Within r²SCAN, ordered Rb0.5K0.5RhO2 (space group P-6m2, no. 187) is found to have an enthalpy of formation of -1.23 eV atom⁻¹.
Within r²SCAN, CeTaN2S (space group P4mm) is found to have an enthalpy of formation of -1.68 eV atom⁻¹.
the vanadium iron cobalt germanide VFeCoGe (space group F-43m, no. 216) was studied in r²SCAN, where its enthalpy of formation equals -0.18 eV atom⁻¹.
CaLa3Ir (space group P21) was studied in r²SCAN, where its enthalpy of formation equals -0.39 eV atom⁻¹.